DFT results

r2SCAN+rVV10, for the best-conducting or the mean polarisation predicts that In5GaO8 (space group F-43m) has an energy of the lowest plasmon for the best-conducting or the mean polarisation of 1.86 eV.